Simulation summary

With DD-PBE0 on HSE06 geometries, we obtain for interstitial Os in diamond cubic Si in Fd-3m (charge -1, spin 1/2, about D2d symmetry, nucleus: Si with 4 Si at 2.35 to 2.38 Å and 1 Os at 2.70 Å, 2.7 Å from the atom with the most spin, mean of 4 alike) (remark: rough, as it's sensitive to the k-mesh; the isotropic part lacks core polarization) an A_iso(²⁹Si) of 9.09 MHz and a b(²⁹Si) (A∥ = a + 2b) of 0.51 MHz.